Calculated properties

Q: What does optB88-vdW give for a neutral H interstitial in Pt4Si in P4/nmm (40-atom cell)?
A: The electronic density of states near the Fermi level (within about 0.4 eV) is 0.591 states/eV per atom.

Q: What does optB88-vdW give for a neutral tellurium monovacancy (next to 3 Hf) in a sheet of NbHf<sub>2</sub>Te<sub>6</sub> (calculated in a cell of 27 atoms)?
A: The electronic density of states near the Fermi level (within about 0.4 eV) is 0.437 states/eV per atom.

Q: What does r²SCAN give for substitutional lead on the tin site in SnZnMnO<sub>4</sub> in Imma (1 in every 4 substituted)?
A: The electronic density of states near the Fermi level (within about 0.4 eV) is 0.196 states/eV per atom.

Q: What does GAM give for Ru<sub>2</sub>BaO<sub>8</sub> in P-1?
A: The electronic density of states near the Fermi level (within about 0.4 eV) is 0.543 states/eV per atom, the spin polarisation in the vicinity of the Fermi level is 61.85 % and the maximum atom-resolved spin moment is 0.538 μ_B.

Task: estimate the PBEsol result for substitutional zirconium on the hafnium site (6-fold site) in SnVHf<sub>10</sub>Sb<sub>4</sub> in C2 (1 in every 20 substituted).
Answer: electronic density of states near the Fermi level (within about 0.4 eV) 0.806 states/eV per atom

Q: What does r²SCAN give for a neutral yttrium self-interstitial in YLa<sub>6</sub>S<sub>8</sub> in I4/mmm (calculated in a cell of 30 atoms)?
A: The electronic density of states near the Fermi level (within about 0.4 eV) is 0.493 states/eV per atom.

Task: estimate the optB88-vdW result for substitutional aluminum on the platinum site (4-fold site) in CuPt<sub>3</sub>Ba<sub>2</sub>Ge<sub>4</sub> in C222 (1 in every 9 substituted).
Answer: electronic density of states near the Fermi level (within about 0.4 eV) 0.484 states/eV per atom

Q: What does HSE06 give for TiNb<sub>2</sub>Hf<sub>4</sub>C<sub>7</sub> in Imm2?
A: The electronic density of states near the Fermi level (within about 0.4 eV) is 0.192 states/eV per atom.

Task: estimate the PBEsol result for substitutional gallium on the aluminum site (next to 9 Al and 3 Cr) in Al<sub>8</sub>Cr<sub>5</sub> in R3m (1 in every 16 substituted).
Answer: electronic density of states near the Fermi level (within about 0.4 eV) 0.856 states/eV per atom, spin polarisation in the vicinity of the Fermi level -1.37 %, total spin moment per cell 4.514 μ_B and maximum atom-resolved spin moment 0.835 μ_B

Task: estimate the WC result for Al<sub>5</sub>Co<sub>2</sub> in P6<sub>3</sub>/mmc.
Answer: electronic density of states near the Fermi level (within about 0.4 eV) 0.281 states/eV per atom

Q: What does HSEsol give for Pt substituting for Rh in RhPd7 in Fm-3m (1 in 4)?
A: The electronic density of states near the Fermi level (within about 0.4 eV) is 1.171 states/eV per atom.

Task: estimate the HSE06 result for substitutional tantalum on the scandium site in Pt<sub>2</sub>RhSc in P4/mmm (1 in every 8 substituted).
Answer: electronic density of states near the Fermi level (within about 0.4 eV) 0.556 states/eV per atom